[r²SCAN+rVV10] free-standing (110) film of 10 cation layers cut from zinc blende (F-43m) AlN, indexed on a 4.4 × 4.4 × 4.4 Å cell, 2×2 cell, with 5 H2O taken up on each face per 54 Å² cell (remark: not checked against measurements): mean cation–NH bond distance for 3-fold coordinated NH at the surface = 1.88 Å, average q_Bader of surface NH bound to 3 cations = -1.62 e, mean NH2–cation bond distance for surface NH2 with 1 cation neighbour = 1.81 Å, mean Bader charge q_B of surface NH2 ligands bound to 1 metal centre = -0.78 e, mean NH3–cation bond distance for surface NH3 with 1 cation neighbour = 2.03 Å, mean Bader charge q_B of surface NH3 ligands bound to 1 metal centre = 0.01 e
[r²SCAN+rVV10] slab model of the tetragonal Hf0.5Zr0.5O2 (112) surface (P42/nmc, free-standing, 8 cation layers), indexed on a 3.6 × 3.6 × 5.2 Å cell, Hf and Zr in alternate planes, with 3 × (O replaced by NH) on each face per 37 Å² cell (remark: not checked against measurements): mean cation–NH bond distance for 3-fold coordinated NH at the surface = 2.27 Å, average q_Bader of surface NH bound to 3 cations = -1.23 e, mean cation–NH2 bond distance for 2-fold coordinated NH2 at the surface = 2.38 Å, average q_Bader of surface NH2 bound to 2 cations = -0.67 e, mean d(M–O_3c) at the surface = 2.13 Å, avg. Bader charge of surface O (CN = 3) = -1.33 e